Simulation summary

LMBJ run on HfTi2S6 [C2/m] finished: theoretical direct gap Eg,dir = 0.838 eV
HSE06 run on tungsten tetrabromide oxide [I4], biaxial ε∥ = -1.5%, (001) plane finished: theoretical direct gap Eg,dir = 1.746 eV
r2SCAN run on wolframite-type GaTaO4 [P2/c] finished: theoretical direct gap Eg,dir = 4.230 eV
LAK run on K5LiSbAs [R3m] finished: theoretical direct gap Eg,dir = 1.116 eV
HSE06 run on KFeAlH6 [P312] finished: theoretical direct gap Eg,dir = 3.565 eV
HISS run on carbon dioxide phase III, at p = 0.5 GPa finished: theoretical direct gap Eg,dir = 9.898 eV, hole conductivity effective mass (directional harmonic mean) = 2.659 m₀
HSE06 run on KZn4P3 [R-3m] finished: theoretical direct gap Eg,dir = 1.382 eV
r2SCAN run on BeCd6S7 [R3] finished: theoretical direct gap Eg,dir = 1.867 eV